Computed values

formula  system  functional  remark  surface energy per unit area (mean of both faces, relative to the equally strained crystal) [J/m^2]  ΔE vs. unstrained bulk m-phase (P21/c) [meV per cation]  abs. face-to-face vacuum-level offset [eV]
a free-standing (112) film of 8 cation layers cut from tetragonal (P42/nmc) HfO2  indexed on a 3.6 × 3.6 × 5.2 Å cell, at -1.5% biaxial strain, bare  PBEsol on r2SCAN+rVV10 geometries  not checked against measurements; it may have no barrier to the lower form; only metastable  1.64  599.5  0.00